Calculated properties

the aqueous conversion of [La(H2PO4)2(H2O)7]⁺ (tricapped trigonal prismatic, singlet, ligand bound by 2 phosphoryl O, protonated at phosphoryl O ×4) to [La(H2PO4)2(H2O)6]⁺ (square antiprismatic, singlet, ligand bound by 2 phosphoryl O, protonated at phosphoryl O ×4) (balanced by liquid water; ligand, in any protonation state: phosphate) was studied in PBE0-D3(BJ)/SMD//B3LYP-D4 with no outer waters (remark: not checked against measurements), where its standard free energy change ΔG° at 25 °C equals -11.0 kJ mol⁻¹.
Within r2SCAN+rVV10, S_O near the amorphous SiO₂/MoS₂ monolayer heterointerface (4.1 Å into the amorphous SiO2 from interface 2, at a site bonded to 2 Si, Fermi level at the VBM of monolayer MoS2, against orthorhombic S8 and O2 molecules) (remark: one site in one model; not checked against measurements) is found to have a formation energy of the 0 charge state of 3.34 eV.
The reaction P=O + HCl → P(Cl)-OH of one molecule with one P=O bond in borophosphosilicate glass with three B and two P to 14 Si (modelled as Si28B6P4O75) (at one 1.45 Å bond picked for a low transition state and for a low product, with the attacked P bonded to 4 O, and the double bond's O to 1 P) was studied in r2SCAN on r2SCAN+rVV10 geometries (remark: not checked against measurements; the glass is a bond-switching model), where its E(pre-reaction complex) − E(empty glass) − E(free molecule) equals -0.33 eV.
Within PBEsol, the band of the antisymmetric C-H stretch of CH3 bonded to Si (4 modes per cell) at the reacting site after the step O-H* + SiMe3(NC4H8) → O-SiMe2(NC4H8)* + CH4 on α-cristobalite SiO₂(101) with a single-silanol density of 4.9 nm⁻² (computational cell 1.6 nm² in area) (remark: the product may have lower forms) is found to have a d_avg of the bonds involved in the stretching mode of 1.104 angstrom.
Pt on Si's site in zinc-blende SiGe (F-43m) (an ordered alloy, charge -2, atom: Si with 4 Ge at 2.34 to 2.40 Å, 4.0 Å from the defect) was studied in r2SCAN ΔSCF (remark: such values missed their lab check; metastable, as the same atoms form a lower defect; the ground state's spin is unsure; one k-point can split like atoms by about 0.3 eV; the frozen core may make Si's shifts 10 to 20% too large), where its Si 2p core-level binding energy shift from the defect-free crystal equals -0.69 eV, its initial-state Si 2p binding-energy shift with respect to the pristine crystal equals -0.67 eV and its screening contribution to the Si 2p binding-energy shift with respect to the pristine crystal equals -0.02 eV.
The etch step (*N)GeF3 + HF(g) → *NH + GeF4(g) (HF breaking the last Ge-N back bond; once the site has reacted with 2 HF; Ge in place of the reacting Si atom; the site also has a dative bond to *NH; the site also has a dative bond to *NH2) on β-Si₃N₄(0001) with NH₂ and NH coverages of 6.0 and 6.0 nm⁻² (simulation box with 1.50 nm² in-plane area) was studied in r2SCAN+rVV10 (remark: this method missed its lab check on barriers; a higher saddle may lie on the way; other bonds change too; the by-product is still bonded; the reference surface relaxed to a lower form), where its backward activation energy E_a,b (adsorbed products as reference) equals 1.85 eV.
Within HSE06 on r2SCAN geometries, a recoiling S atom in MoS₂ (2H, 3-fold Mo-coordinated PKA, 150 atoms, T = 0 K, r2SCAN+rVV10 lattice constants, PKA direction [-0.11 -0.89 1 -0.55] at 104° to a bond, impact parameter 1.1 Å on the S atom 4.7 Å ahead, one run, E_PKA = 14.3 eV) (remark: not checked against measurements) is found to have a stored defect energy after relaxation of 6.65 eV.
Within HSE06 on r2SCAN geometries, an H atom (neighbours Zn at 1.66 Å (which has 4 O), In at 2.15 Å (5 O), In at 2.36 Å (5 O); nearest O at 2.42 and 2.47 Å) at an O vacancy with one H 2.9 Å away (charge 0; as H on metal; the missing O was bonded to 2 In, 1 Ga and 1 Zn; the metals nearest to the vacant site are Ga at 1.6 Å, In at 2.2 Å, In at 2.3 Å, Zn at 2.4 Å and Ga at 3.2 Å) in amorphous In-Ga-Zn oxide (In:Ga:Zn = 3:1:1) (remark: not checked against measurements; a learned potential made the glass; the structure isn't a minimum in HSE06; it may ionize in a larger cell; this form is never the stable one in HSE06) is found to have a ¹H isotropic hyperfine coupling constant of 47.4 MHz, a principal value of A(¹H) with the smallest magnitude of 45.7 MHz, an intermediate-magnitude principal value of the ¹H hyperfine tensor of 46.0 MHz and a largest-magnitude eigenvalue of the ¹H hyperfine matrix of 50.5 MHz.
Within r2SCAN+rVV10, a bilayer of SnSSe (S-Sn-Se from the bottom) in AbC CbA stacking (stacking listed bottom to top, anions in uppercase) (remark: not checked against measurements) is found to have an E_tot − E_tot(AbC AcB stacking) of 77.25 meV per unit cell, an interlayer distance between facing atomic planes of 3.844 angstrom and a potential step (top vacuum minus bottom vacuum) of 617.6 mV.
Within HSE06, the Cl-Al pair (Cl_C–Al_Si) in 4H-SiC (4H polytype, charge +1, spin 1/2, on the hexagonal site of C and the hexagonal site of Si, about Cs symmetry, nucleus: C with 4 Si at 1.88 to 1.89 Å, 4.39 Å from the atom with the most spin) is found to have a smallest-magnitude principal value of the ¹³C hyperfine tensor of 21.8 MHz, an intermediate-magnitude principal value of the ¹³C hyperfine tensor of 21.8 MHz, an A(¹³C) principal value (largest in magnitude) of 26.1 MHz and a core-polarization correction to the ¹³C Fermi-contact hyperfine coupling of -0.97 MHz.
An O atom (in CO; bonded to C; one of 2 alike) of reacted Cr(CO)6 (split into C4CrO4 (on Ir), CO2 (with O from the slab, with no bond to the surface) and CO (on Ir)) on Ir(111)-(2×2) with 0.25 ML of O in fcc sites (adsorbed at a surface density of 0.98 × 10¹⁴ per cm²) was studied in PBEsol ΔSCF on r2SCAN+rVV10 geometries (remark: its lab check passed, but had no case like this; other products may be lower), where its BE(O 1s) relative to the Fermi edge with single-line experimental calibration equals 531.94 eV.
An In atom (with a share of the trapped electrons; neighbours O at 2.14, 2.21, 2.33 and 2.36 Å; nearest metal Ga at 2.86 Å; 1.87 Å from the defect) at an O vacancy holding one H (charge -1; as H on metal; the missing O was bonded to 2 In and 1 Ga; nearest metals In at 1.9 Å, Ga at 1.9 Å, In at 2.4 Å, Zn at 2.6 Å and Zn at 3.3 Å) in a-InGaZnO (In:Ga:Zn = 2:1:3) was studied in LAK on r2SCAN geometries (remark: such values missed their lab check, which had only other elements; a learned potential made the glass; it may ionize in a larger cell; metals trap two of the electrons, and in HSE06 such forms are almost never as stable as charge +1; the sign means little, as η is near 1), where its ¹¹⁵In C_Q equals -258 MHz and its quadrupole asymmetry parameter η equals 0.88.
Within r2SCAN, an O atom (bonded to 1 In, 2 Ga and 1 Zn at 1.84 to 2.19 Å) in amorphous In-Ga-Zn oxide (In:Ga:Zn = 1:3:6) (defect-free, quenched sample 6) (remark: such values missed their lab check; a learned potential made the glass) is found to have a ¹⁷O NMR quadrupolar coupling parameter C_Q of 2.78 MHz and a quadrupole asymmetry parameter η of 0.72.
Within r2SCAN on HSE06 geometries, interstitial Ni in α-Al2O3 (R-3c) (charge +2, spin 1, about S6 symmetry, nucleus: Ni with 6 O at 1.97 Å and 2 Al at 2.24 Å, part of the defect and with the most spin) (remark: transition-metal guests' couplings missed their lab check; the orbital term is left out, and may be large) is found to have an axial nickel-61 hyperfine coupling constant b (convention A∥ = a + 2b) of 4.42 MHz.
The reaction SnBr2* + F* + SiBr4(g) → SnBr3* + SiFBr3(g) at a top Sn atom (originally bonded to 6 F) on SnF4(001) (1.65 nm² cell) was studied in HSE06-D3(BJ)//r2SCAN+rVV10 (remark: not checked against measurements; a state may be metastable), where its ligand uptake energy (negative = exothermic) equals -0.29 eV.
Within RPBE, N diffusion along the coincident-site Mo(110)/TiN(111) heterointerface (Ti-terminated TiN) (14:13 surface unit cells, twist angle 0.8°, in-plane strain in TiN of 0.2% and -2.7%) (remark: the same calculation in r2SCAN missed its lab check; an idealized interface) is found to have a segregation energy, E_seg, with respect to the most stable bulk site in Mo (negative for attraction) of -2.59 eV.
A Zn atom (bonded to 4 O; 3.86 Å from the defect) at an O vacancy (charge +2; the missing O was bonded to 4 Zn; nearest metals Zn at 1.9 Å, Zn at 2.0 Å, Zn at 2.1 Å, Zn at 2.9 Å and Zn at 3.3 Å) in In-Zn-O in the amorphous phase (In:Zn at. ratio 1:5) was studied in HSE06 on r2SCAN geometries (remark: such values missed their lab check; a learned potential made the glass), where its C_Q(⁶⁷Zn) equals 24.3 MHz.
Within r2SCAN+rVV10//rev-vdW-DF2, cleavage of WOF₄* into WOF₃* + F* on a tetragonal WSi₂(112) slab terminated by Si and pre-covered by 3.2 N(CH₃)₂ per nm² (slab area 1.24 × 10⁻¹⁴ cm² per cell) (remark: the same calculation in rev-vdW-DF2 missed its lab check on clean surfaces' barriers; DFT didn't follow the whole path; the clean surface's value is doubtful) is found to have a ΔE_a,app (covered − clean), with gas-phase reference states of 0.50 eV.
Within rev-vdW-DF2, CH₃CH₂I(ads) → CH₂CH₂I(ads) + H(ads) on Rh(111) at a Cl precoverage of 6.0 nm⁻² (slab area 1.01 × 10⁻¹⁴ cm² per cell) is found to have a length of the breaking C-H bond in the transition state of 1.59 angstrom, a magnitude of the TS imaginary frequency with the slab atoms held fixed of 773 1/cm, a net adsorbate charge at the transition state from Bader analysis of 0.26 e and a ZPE correction to E_a,fwd of -0.16 eV.
The vacancy-Pd pair (V_Zr–Pd_Zr) in rock-salt ZrN (most stable configuration on the diffusion path) was studied in PBEsol (remark: a rival form or path lies close; not checked against measurements), where its Ω_rel equals 0.3 Å^3.
Within HSE06 at r2SCAN's lattice, interstitial N in BN (F-43m) (charge 0, D2 but nearly D2d symmetry, local vibrational mode: the 2nd highest of 2) (remark: may lie within the host's longitudinal optical band) is found to have a harm. freq. of 1383 1/cm.
Within PBE0-D3(BJ)/SMD//B3LYP-D4, Si-N bond breaking in silicon nitride (modeled by the cluster SiH(OH)₂-NHSiH₃) by an aqueous F⁻/NH₄⁺ etchant (3 more waters included explicitly, 1 mol dm⁻³ etchant with its components already associated, proceeds associatively) (remark: this method missed its lab check) is found to have a G_rel of the product complex (25 °C, reference: infinitely separated reactants) of -13.4 kJ mol⁻¹.
A Ga atom (with a share of the trapped electrons; neighbours O at 1.85, 1.89 and 2.02 Å; nearest metal In at 2.63 Å; 1.53 Å from the defect) at an O vacancy (charge 0; the missing O was bonded to 1 In and 2 Ga; nearest metals Ga at 1.5 Å, In at 1.9 Å, Ga at 2.2 Å, Ga at 3.4 Å and Ga at 3.5 Å) in amorphous In-Ga-Zn oxide (In:Ga:Zn = 3:2:1) was studied in r2SCAN (remark: a learned potential made the glass), where its number of s electrons gained within the atom's sphere on introducing the defect equals 0.11.
An O dopant on a Te site (O_Te) in tellurobismuthite (Bi₂Te₃) (occupying the 6c position, with site-to-neighbor distances to 3 Bi and 2 Te averaging 3.36 Å) was studied in HSE06 (remark: a charge may not be stable; this method missed its lab check), where its q_max (stable charge states) equals 2 e and its minimum stable charge state equals 0.00 e.